Computed values

Compound  Space group  Case  Method  Result
baddeleyite (zirconium oxide)  -  nitrogen at the oxygen position paired with lanthanum at the zirconium position, charge state 0, 4-fold coordinated O site, C1 symmetry  r2SCAN  length of the defect's N-O bond 1.512 Å; total spin magnetic moment 0 μ_B
alpha-aluminium oxide  No. 167  vacancy on the aluminum sublattice paired with nitrogen at the oxygen position, defect charge -1, C1 point symmetry  RPBE at r2SCAN's lattice  length of the defect's N-O bond 1.446 Å